Computed values

r²SCAN run on MoPt3 (space group Pmmm) finished: density of states within about 0.4 eV of the Fermi level = 0.738 states/eV per atom
rev-vdW-DF2 run on ZrTe (space group #187) finished: density of states within about 0.4 eV of the Fermi level = 0.284 states/eV per atom
r²SCAN run on MgRh3B (space group #221) finished: density of states within about 0.4 eV of the Fermi level = 0.744 states/eV per atom
r2SCAN+rVV10 run on La3In3Ga (space group P-1), neutral Ga vacancy, 28-atom cell finished: density of states within about 0.4 eV of the Fermi level = 0.851 states/eV per atom
vdW-DF-cx run on ZrCoC (space group #189), neutral carbon self-interstitial, periodic cell with 27 atoms finished: density of states within about 0.4 eV of the Fermi level = 0.512 states/eV per atom, spin polarisation near the Fermi level = -18.59 %, net spin moment of the cell = 6.679 μB, largest spin moment on one atom = 0.969 μB
r2SCAN+rVV10 run on Ta4GeS7 (space group R3m), middle pair finished: density of states within about 0.4 eV of the Fermi level = 0.527 states/eV per atom, interaction energy of the pair (negative for attraction) = -0.006 eV
MS-B86bl run on SrMgPdGe2 (space group I-4m2), In substituting for Pd, 1 in 5 finished: density of states within about 0.4 eV of the Fermi level = 0.272 states/eV per atom
HSE run on Sc3GeN2 (space group #194), neutral missing scandium atom (6-fold site), periodic cell with 36 atoms finished: density of states within about 0.4 eV of the Fermi level = 0.145 states/eV per atom
rev-vdW-DF2 run on TiPSe4 (space group #10) finished: density of states within about 0.4 eV of the Fermi level = 0.387 states/eV per atom
r²SCAN run on NbV3Mo2Si2 (space group #25) finished: density of states within about 0.4 eV of the Fermi level = 0.724 states/eV per atom, shear modulus (Hill average) = 122.3 GPa, Young's modulus (Hill average) = 310.1 GPa, energy of mixing from V2MoSi and Nb2MoSi in the P42/mmc structure = 19.19 meV/atom, Poisson's ratio (Hill average) = 0.268, longitudinal speed of sound in a polycrystal = 7.266 km/s
vdW-DF-cx run on ZrIBr2 (space group Cmcm), neutral I vacancy, 32-atom cell (remark: doubtful: the cells may differ in a second way, such as a distortion that only some of them made, so their differences needn't come from the stated change) finished: density of states within about 0.4 eV of the Fermi level = 0.653 states/eV per atom
HSE run on VIr3 (space group #221), substitutional iron on the iridium site, doped with 4.17% iron finished: density of states within about 0.4 eV of the Fermi level = 0.346 states/eV per atom